- magnesiotaaffeite-2N'2S (Mg3BeAl8O16): HSE06 hybrid DFT calculated band-gap energy 7.35 eV
- Sr3SF3 in R-3: HSE06 hybrid DFT calculated band-gap energy 1.54 eV